Formula  Symmetry  Case  Functional  Remark  Result
rock-salt AgBr  Fm-3m  -  r²SCAN with spin–orbit coupling  The undoped crystal's own electrons and holes change the coefficient by 10 μV/K or more up to 10¹⁸ per cm³ at 900 K, and the second set's often at heavier doping and lower temperature too. Those values hang on the gap, and on giving electrons and holes the same relaxation time. r2SCAN usually makes a gap too narrow. HSE06 gives these bands a gap of 1.92 eV  undoped Seebeck coefficient (900 K) -300 μV/K
LiSr3SbO6  R-3c  -  r2SCAN  -  energy of formation -2.62 eV/atom
orthorhombic AuMgRbSe2  #67  at 300 K  r²SCAN+rVV10  -  lattice thermal conductivity within one 100 nm grain (a) 0.93 W/(m K); lattice thermal conductivity within one 100 nm grain (b) 0.35 W/(m K); lattice thermal conductivity within one 100 nm grain (c) 0.49 W/(m K)
sodalite-type Al6Ca4O13  -  at 600 K  r2SCAN  -  lattice thermal conductivity 3.3 W/(m K); isotopically pure lattice thermal conductivity 3.5 W/(m K); lattice thermal conductivity in 100 nm grains 2.5 W/(m K); lattice thermal diffusivity 1.3 mm²/s; isochoric heat capacity 2.51 MJ/(m³ K); heat capacity weighted anharmonic linewidth percent of frequency 3.2
tetragonal PtBa3O4  #139  -  r2SCAN  -  energy above hull 44 meV/atom; cohesive energy 5.18 eV/atom; density 7.65 g/cm³; formation energy with spin-orbit coupling -2.284 eV/atom
orthorhombic HfCuYS4  #74  -  r²SCAN with spin–orbit coupling  The undoped crystal's own electrons and holes change the coefficient by 10 μV/K or more up to 10¹⁹ per cm³ at 600 K and up to 10²⁰ at 900 K, and the second set's often at heavier doping and lower temperature too. Those values, of which some even have their sign reversed, hang on the gap, and on giving electrons and holes the same relaxation time. r2SCAN usually makes a gap too narrow. HSE06 gives these bands a gap of 0.99 eV  undoped conductivity over relaxation time (300 K) 0.0060 ×10¹⁸ per Ω m s; undoped conductivity over relaxation time (600 K) 0.22 ×10¹⁸ per Ω m s; undoped conductivity over relaxation time (900 K) 0.98 ×10¹⁸ per Ω m s
tetragonal CrAlPdO6  #102  -  r2SCAN  -  calculated least direct gap 0.11 eV
triclinic C5H8LiNO4  #1  -  r²SCAN+rVV10 and r²SCAN  signs depend on the cell's orientation  piezoelectric strain coefficient (d31) 0.2 pC/N; piezoelectric strain coefficient (d32) -1.4 pC/N; piezoelectric strain coefficient (d33) 2.2 pC/N; piezoelectric strain coefficient (d34) -0.4 pC/N; piezoelectric strain coefficient (d35) 8.5 pC/N; piezoelectric strain coefficient (d36) -6.1 pC/N